DFT results

Within LDA, AgCu2AuSn2 (space group I4mm) (shear strain of +5.4% between the [110] and [001] directions) is found to have a density of states within about 0.2 eV of the Fermi energy of 0.317 states/eV per atom.
Within rSCAN, AuCuSb (space group F-43m) (same cell size and shape as AuSnSb) is found to have a density of states within about 0.2 eV of the Fermi energy of 0.435 states/eV per atom and a mean Fermi speed of 7.754 10⁵ m/s.
LaAg2Al (space group Fm-3m) was studied in HSE06, where its density of states within about 0.2 eV of the Fermi energy equals 0.341 states/eV per atom and its mean Fermi speed equals 6.526 10⁵ m/s.
Within PBEsol+SOC, NbPt2 (space group Immm) (same cell size and shape as NbCo2) is found to have a density of states within about 0.2 eV of the Fermi energy of 0.461 states/eV per atom.
Within LDA, ZrRu3B (space group Pm-3m) (same cell size and shape as TaRu3B) is found to have a density of states within about 0.2 eV of the Fermi energy of 0.498 states/eV per atom.
Sc3Se2S2 (space group C2/m) (+3% biaxial strain parallel to (001)) was studied in LDA (VWN), where its density of states within about 0.2 eV of the Fermi energy equals 0.333 states/eV per atom.
Within GGA-PBEsol, Au3Zn (space group Pm-3m) is found to have a density of states within about 0.2 eV of the Fermi energy of 0.325 states/eV per atom, an isotropic shear modulus μ (Hill approximation) of 21.74 GPa, a Hill-averaged Young's modulus of 62.38 GPa, a single-crystal elastic constant C11 of 176.4 GPa, a single-crystal elastic constant C12 of 150.7 GPa and a single-crystal elastic constant C44 of 30.88 GPa.
Within LDA (VWN), MoPtTe4 (space group P-3m1) is found to have a density of states within about 0.2 eV of the Fermi energy of 0.689 states/eV per atom, a near-EF spin polarization of 9.02 % and a highest spin moment of any atom of 0.122 μB.
HfRhPtSi (space group I-4m2) (same cell size and shape as HfRhPtAl) was studied in r²SCAN, where its density of states within about 0.2 eV of the Fermi energy equals 0.944 states/eV per atom, its mean Fermi speed equals 2.173 10⁵ m/s, its isotropically averaged Drude plasma energy equals 3.531 eV, its bulk resistivity × MFP, directional mean equals 10.61 10⁻¹⁶ Ω m² and its bulk resistivity × MFP, c direction equals 9.844 10⁻¹⁶ Ω m².
Y2ZrInN (space group P4/mmm) was studied in r²SCAN, where its density of states within about 0.2 eV of the Fermi energy equals 0.589 states/eV per atom, its isotropically averaged Drude plasma energy equals 3.766 eV, its in-plane Drude plasma frequency equals 3.885 eV, its ħω_p,c equals 3.515 eV, its bulk resistivity × MFP, directional mean equals 15.98 10⁻¹⁶ Ω m² and its in-plane ρλ product equals 14.73 10⁻¹⁶ Ω m².
Ti4AgAl3 (space group I4/mmm) was studied in r2SCAN+D3(BJ)-ATM, where its density of states within about 0.2 eV of the Fermi energy equals 0.825 states/eV per atom.
Within r²SCAN, BaAu3Ga2 (space group P6/mmm) (on the lattice of BaPd3Ga2) is found to have a density of states within about 0.2 eV of the Fermi energy of 0.460 states/eV per atom, an isotropically averaged Drude plasma energy of 5.600 eV, an in-plane Drude plasma frequency of 4.224 eV, a ħω_p,c of 7.642 eV, a bulk resistivity × MFP, directional mean of 13.05 10⁻¹⁶ Ω m² and an in-plane ρλ product of 17.28 10⁻¹⁶ Ω m².